r2SCAN+rVV10 run on Al₂BrH₆LiO₆ layered double hydroxide finished: mean Bader charge (Li) = 0.90 e, mean Bader charge (Al) = 2.60 e, mean Bader charge (O) = -1.50 e, mean Bader charge (H) = 0.61 e, mean Bader charge (Br) = -0.75 e
DFT (r2SCAN) run on IrNiTi [P6₃/mmc, hexagonal] finished: mean Bader charge (Ti) = 1.55 e, mean Bader charge (Ni) = -0.41 e, mean Bader charge (Ir) = -1.14 e
DFT (r2SCAN) run on Al₃Sc₂Zr [Imma, orthorhombic] finished: mean Bader charge (Sc) = 1.25 e, mean Bader charge (Zr) = 0.73 e, mean Bader charge (Al) = -1.07 e
DFT (r2SCAN) run on ZrVAs [P21/m] finished: mean Bader charge (Zr) = 1.29 e, mean Bader charge (V) = 0.50 e, mean Bader charge (As) = -1.79 e
DFT (r2SCAN) run on CCr₆N₂ [P-31m, trigonal] finished: mean Bader charge (Cr) = 0.85 e, mean Bader charge (C) = -1.80 e, mean Bader charge (N) = -1.64 e
DFT (r2SCAN) run on Na2Sc2TcO6 [C2/m] finished: mean Bader charge (Na) = 0.88 e, mean Bader charge (Sc) = 2.06 e, mean Bader charge (Tc) = 2.02 e, mean Bader charge (O) = -1.32 e
r2SCAN+rVV10 run on CuNb4Se8 [C2/m] finished: mean Bader charge (Cu) = 0.54 e, mean Bader charge (Nb) = 1.46 e, mean Bader charge (Se) = -0.80 e
DFT (r2SCAN) run on CoNi₃P₄Y₂ [P-4m2, tetragonal] finished: mean Bader charge (Y) = 1.76 e, mean Bader charge (Co) = 0.05 e, mean Bader charge (Ni) = -0.15 e, mean Bader charge (P) = -0.78 e
DFT (r2SCAN) run on ScMgNb [P4/nmm] finished: mean Bader charge (Sc) = 1.16 e, mean Bader charge (Mg) = -0.21 e, mean Bader charge (Nb) = -0.95 e
r2SCAN+U+rVV10 run on TlSnVBr6 [P312] finished: mean Bader charge (Tl) = 0.72 e, mean Bader charge (Sn) = 1.37 e, mean Bader charge (V) = 1.44 e, mean Bader charge (Br) = -0.59 e
DFT (r2SCAN) run on F₄NaY [P4/mmm, tetragonal] finished: mean Bader charge (Na) = 0.91 e, mean Bader charge (Y) = 2.41 e, mean Bader charge (F) = -0.83 e
r2SCAN+rVV10 run on K3AsBr6 [P21/c] finished: mean Bader charge (K) = 0.85 e, mean Bader charge (As) = 1.10 e, mean Bader charge (Br) = -0.61 e
DFT (r2SCAN) run on Au₄CaInY₂ [R-3m, rhombohedral] finished: mean Bader charge (Ca) = 1.38 e, mean Bader charge (Y) = 1.78 e, mean Bader charge (Au) = -1.30 e, mean Bader charge (In) = 0.26 e
DFT (r2SCAN) run on Bi₂PPd₃ [Cmcm, orthorhombic] finished: mean Bader charge (Pd) = -0.28 e, mean Bader charge (Bi) = 0.41 e, mean Bader charge (P) = 0.02 e
DFT (r2SCAN) run on La8Ru3Ir2 [C2/m] finished: mean Bader charge (La) = 1.12 e, mean Bader charge (Ru) = -1.68 e, mean Bader charge (Ir) = -1.96 e
DFT (r2SCAN) run on Al₃Nb₃NiSi₂ [P-62m, hexagonal] finished: mean Bader charge (Nb) = 0.75 e, mean Bader charge (Ni) = -2.97 e, mean Bader charge (Al) = 1.67 e, mean Bader charge (Si) = -2.15 e